hybrid DFT (HSE06) run on Mg₃Cd₃S₄Se₂ [#156], +1.5% isotropic strain within the (0001) plane finished: calculated lowest direct band-gap energy E_dir = 2.396 eV, harmonic mean of the directional hole effective masses = 0.535 m0, strain energy = 3.009 meV atom⁻¹, average in-plane stress (tensile positive) = 1.351 GPa
GW (G0W0 from HSE06) run on I2Br [C2], +1% uniaxial strain along [100] (remark: doubtful: the step to a band edge, which was taken from another method's bands, may not hold here) finished: calculated lowest direct band-gap energy E_dir = 3.199 eV
DD-r²SCANH run on C₃H₅NTe₂ [#2], at the lattice parameters of C₃H₅NSe₂ finished: calculated lowest direct band-gap energy E_dir = 2.741 eV
HLE16 run on ordered YTa₀.₅Nb₀.₅N₂O [#6] finished: calculated lowest direct band-gap energy E_dir = 2.536 eV
DSH run on BaMg₂Si₂O₇ [#15], +3% isotropic strain within the (001) plane finished: calculated lowest direct band-gap energy E_dir = 8.599 eV
DSH run on C₆H₁₆Al₂Cl₄N₂ [#2] finished: calculated lowest direct band-gap energy E_dir = 9.581 eV
DFT (PBEsol) run on copper(I) cyanide [#183], +2.4% isotropic strain within the (112̄0) plane finished: calculated lowest direct band-gap energy E_dir = 1.414 eV
mTASK run on ordered Ba₀.₂₅Sr₀.₇₅Se₀.₂₅Te₀.₇₅ [#38], +2% isotropic strain within the (010) plane finished: calculated lowest direct band-gap energy E_dir = 3.641 eV